Simulation summary

Task: estimate the HISS result for a slab model of the (010) surface of SiS2 (about 12 Å thick).
Answer: ionisation energy 7.80 eV

Q: What does DFT-PBEsol give for a (010)-oriented monoclinic In3Ga2P2As3 surface (space group Cm) (4.1 Å film)?
A: The ionisation energy is 5.26 eV.

Task: estimate the TASK result for a (100)-oriented tetragonal MgTl2SiSe4 surface (space group I-42m) (11.9 Å film).
Answer: ionisation energy 6.08 eV

Q: What does SOGGA give for a (10-10) film of MgSc2SnO6 (about 9 Å thick (on the ordered crystal's own axes), with In for the outermost Sc)?
A: The ionisation energy is 5.82 eV.

Q: What does hybrid DFT (HSE06) give for a (110)-oriented orthorhombic NiMoO4 surface (space group Cmcm) (14.1 Å film)?
A: The ionisation energy is 6.33 eV.

Task: estimate the DFT-PBEsol result for a (100)-oriented monoclinic GaTaO4 surface (space group C2/m) (12.0 Å film).
Answer: ionisation energy 4.67 eV

Q: What does DFT (r2SCAN) give for a (101)-oriented tetragonal BaAlGeF surface (space group P4/nmm) (3.9 Å film)?
A: The ionisation energy is 3.40 eV.

Q: What does DFT (r2SCAN) give for a (100)-oriented orthorhombic MgCd2Hg2S5 surface (space group Imm2) (6.2 Å film)?
A: The ionisation energy is 5.69 eV.

Q: What does r2SCAN+rVV10 give for a 2D slab of rhombohedral CaTlSCl (space group R3m) (2 layers) (remark: doubtful)?
A: The ionisation energy is 7.18 eV.

Task: estimate the hybrid DFT (HSE06) result for a (010)-oriented monoclinic AgInSeTe surface (space group Cc) (13.3 Å film).
Answer: ionisation energy 5.84 eV

Task: estimate the hybrid DFT (HSE06) result for a (0001) film of LaBr3 (about 11 Å thick, with I for the outermost Br).
Answer: ionisation energy 6.71 eV

Task: estimate the r2SCAN+rVV10 result for a 2D slab of rhombohedral Ta2WMoO11 (space group R3m) (2 layers) (remark: doubtful).
Answer: ionisation energy 9.30 eV

Q: What does HISS give for a (10-10)-oriented hexagonal BaTlSb surface (space group P6_3mc) (8.4 Å film)?
A: The ionisation energy is 3.36 eV.

Task: estimate the r2SCAN+rVV10 result for a 2D slab of LiZnCl3.
Answer: ionisation energy 8.16 eV

Task: estimate the DFT (r2SCAN) result for a slab model of the (100) surface of ScIn4N5 (about 7 Å thick ({310} on the underlying cubic axes), with Al for the outermost In).
Answer: ionisation energy 4.99 eV

Task: estimate the r2SCAN+rVV10 result for a 2D slab of monoclinic Hf2Sn2PtSe10 (space group Cm) (1 layer).
Answer: ionisation energy 6.01 eV

Q: What does DFT (r2SCAN) give for a (110)-oriented tetragonal Ge3Si surface (space group I-42d) (11.9 Å film, hydrogen-capped)?
A: The ionisation energy is 4.50 eV.

Task: estimate the hybrid DFT (HSE06) result for a (100)-oriented tetragonal Cs2Rb2OAt2 surface (space group I4/mmm) (5.7 Å film).
Answer: ionisation energy 3.82 eV

Task: estimate the DFT-PBEsol result for a (010)-oriented monoclinic Pb5SSe2Te2 surface (space group C2/m) (8.8 Å film).
Answer: ionisation energy 4.70 eV

Q: What does DFT (r2SCAN) give for a (110)-oriented tetragonal B2CS surface (space group I-42d) (8.8 Å film)?
A: The ionisation energy is 5.21 eV.

Task: estimate the hybrid DFT (HSE06) result for the (010) surface of La2Se3 (space group P21/m) (10.6 Å film).
Answer: ionisation energy 6.08 eV

Q: What does DFT (LDA) give for a (010)-oriented monoclinic SrCO3 surface (space group P2_1/m) (7.6 Å film)?
A: The ionisation energy is 6.03 eV.

Task: estimate the hybrid DFT (HSE06) result for the (11-20) surface of Cd4HgSTe4 (space group R3m) (6.8 Å film).
Answer: ionisation energy 5.74 eV

Q: What does hybrid DFT (HSE06) give for a (100)-oriented monoclinic K2CN2 surface (space group C2/m) (8.1 Å film)?
A: The ionisation energy is 3.77 eV.

Task: estimate the sX-LDA result for the (11-20) surface of MgCuP (space group P63mc) (11.8 Å film).
Answer: ionisation energy 4.10 eV

Q: What does DFT-PBEsol give for the (11-20) surface of Cs2K2CdP2 (space group R-3m) (14.4 Å film)?
A: The ionisation energy is 2.68 eV.

Q: What does TASK give for a (100)-oriented tetragonal MgAg2SiTe4 surface (space group I-42m) (15.7 Å film)?
A: The ionisation energy is 5.72 eV.

Q: What does PBEsol+D3(BJ) give for a (100)-oriented monoclinic Ga5P2As2Sb surface (space group C2) (8.9 Å film)?
A: The ionisation energy is 4.60 eV.

Task: estimate the hybrid DFT (HSE06) result for a (11-20)-oriented trigonal B3P2As surface (space group P3m1) (6.5 Å film).
Answer: ionisation energy 6.13 eV

Q: What does TM give for a slab model of the (110) surface of Fr2Se (about 15 Å thick, with Rb for the outermost Fr)?
A: The ionisation energy is 3.36 eV.

Task: estimate the DFT-PBEsol result for a (11-20)-oriented trigonal Ga2Al2NP3 surface (space group P3m1) (7.3 Å film).
Answer: ionisation energy 5.51 eV

Task: estimate the HISS result for a (010)-oriented monoclinic In3Ga2P4Sb surface (space group Cm) (8.2 Å film).
Answer: ionisation energy 5.82 eV